Simulation summary

Task: estimate the MACE-MPA-0 (machine-learned potential) result for Y₂SeTe₂ in P6̄m2, No. 187.
Answer: C44 10.93 GPa, ν_VRH 0.328, isotropic aggregate VP 3.661 km s⁻¹, transverse sound velocity vt of the polycrystalline aggregate 1.851 km s⁻¹ and Debye temperature from elastic constants 186.1 K

Q: What does PBE0@PBE give for CaMg₂PBi in P3m1, No. 156?
A: The calculated lowest direct bandgap is 1.904 eV.